Computed values

Sn2Si2SO7 (Cm) by SCAN -> average volume per atom 13 Å3/atom
AuLi (Pm-3m), on the lattice of PdLi by optB86b-vdW (remark: doubtful) -> ⟨vF⟩ 8.899 10⁵ m/s